Simulation summary

Sr2LaSi4 (space group #71); DFT (r2SCAN); formation energy: -0.6 eV/atom